{"compound": "MoDyO₄Cl", "space_group": "C2/m, monoclinic", "system": "O_Cl center", "method": "r²SCAN with HSE06 band edges", "number of unpaired electrons (q = +1)": 0.00, "number of unpaired electrons (q = 0)": 1, "number of unpaired electrons (q = -1)": 0.00}
{"compound": "parawollastonite (calcium metasilicate)", "space_group": "P2₁/c, monoclinic", "system": "V_Ca center, site 4e at 0.03 0.12 0.25", "method": "r²SCAN with HSE06 band edges", "number of unpaired electrons (q = +2)": 0.00, "number of unpaired electrons (q = +1)": 1, "number of unpaired electrons (q = 0)": 0.00, "number of unpaired electrons (q = -1)": 1, "number of unpaired electrons (q = -2)": 0.00}
{"compound": "WO₈P₂", "space_group": "C2/m, monoclinic", "system": "Liᵢ center", "method": "r²SCAN+rVV10 with HSE06 band edges", "remark": "further charges may be stable", "number of unpaired electrons (q = +1)": 0.00, "number of unpaired electrons (q = 0)": 1}
{"compound": "GaSr₂SbO₆", "space_group": "I4/m, tetragonal", "system": "Si_Sb center", "method": "r²SCAN with HSE06 band edges", "remark": "further charges may be stable", "number of unpaired electrons (q = 0)": 1, "number of unpaired electrons (q = -1)": 0.00}